Computed values

thermally activated ALD of ruthenium on Ru(0001) using Ru(η6-C6H5Et)(η4-1,3-C6H8)/N<sub>2</sub>O cycles, doses: 10 Pa for 2 s then 100 Pa for 10 s, with 5 s purges, PhEt: ethylbenzene, chd: 1,3-cyclohexadiene
functional: a mean-field microkinetic model on r2SCAN+rVV10//rev-vdW-DF2 (worse than guessing on published processes)
remark: this model missed its lab check; the model has no sink for the precursor's carbon, so any that stays limits growth
low-temperature edge of the ALD window for temperatures scanned from 50 to 400 °C: 375 °C

rhodium deposition on Rh(111) by thermal ALD cycles of an (EtCp)Rh(CO)2 dose, exposure to CH<sub>3</sub>CH<sub>2</sub>I and a final H<sub>2</sub> step, doses: 10 Pa for 2 s then 100 Pa for 10 s then 100 Pa for 10 s, with 5 s purges
functional: a mean-field microkinetic model on RPBE//rev-vdW-DF2 (worse than guessing on published processes)
remark: this model missed its lab check; the model has no sink for the precursor's carbon, so any that stays limits growth; near this end, may be a numerical spike; near this end, growth that counts as self-limited may still rise with the dose
low-temperature edge of the ALD window for temperatures scanned from 50 to 400 °C: 125 °C